Task: estimate the ωB97M-V/C-PCM//B3LYP-D4 result for the HF-assisted H2O2 oxidation of the Si-Si bond of the Si model cluster Si(SiH3)F2-SiH3 in aqueous solution (3 further explicit waters, etchant at 1 mol/L, its parts already together, multistep oxidation) (remark: this method missed its lab check; in ωB97M-V/SMD it lies below a neighboring minimum, so is no barrier from that side).
Answer: Gibbs free energy difference ΔG at 25 °C of transition state 1 (Si-O formation accompanied by H transfer) with respect to the sum of the isolated reactants 44.4 kJ/mol

Task: estimate the LAK on r2SCAN geometries result for an O atom (bonded to 3 In and 1 Zn; 2.56 Å from the defect) at an O vacancy (charge 0; the missing O was bonded to 2 In and 2 Zn; nearest metals In at 1.4 Å, Zn at 1.8 Å, In at 2.4 Å, Zn at 2.8 Å and In at 3.8 Å) in amorphous InGaZnO4 (remark: such values missed their lab check; a learned potential made the glass).
Answer: nuclear quadrupole coupling constant C_Q of ¹⁷O 2.04 MHz

Q: What does transition-state theory on r2SCAN+rVV10 give for the reaction Ru(EtCp)2 → C14H17Ru* + H* (by C-H scission; Ru(EtCp)2 = bis(ethylcyclopentadienyl)ruthenium) at a full inhibitor layer of aniline (bound by aniline → C6H6N* + ½ H2; 1.9 per nm²) on Ru (0001), bare (1.57 nm² cell, gas at 10 Pa) (remark: not checked against measurements; assumes that the H is carried off; with estimated vibrations)?
A: The lg(r_net / s⁻¹) per site, competing pathways excluded, T = 150 °C is 4.2, the lg(r_net / s⁻¹) per site, competing pathways excluded, T = 250 °C is 4.1 and the lg(r_net / s⁻¹) per site, competing pathways excluded, T = 350 °C is 4.1.

Task: estimate the RPBE ΔSCF on r2SCAN+rVV10 geometries result for an O atom (in C5MoO5; bonded to C and Mo; one of 2 alike) of reacted Mo(CO)6 (split into C5MoO5 (on Ir and O) and CO (on Ir)) on 0.25 ML O(fcc)/Ir(111)-(2×2) (coverage 0.98 per nm²) (remark: not checked against measurements; other products may be lower).
Answer: O 1s binding energy plus the adsorbate-free surface's work function, minus the 1s binding energy of O bonded to C in gaseous hexacarbonylmolybdenum -3.15 eV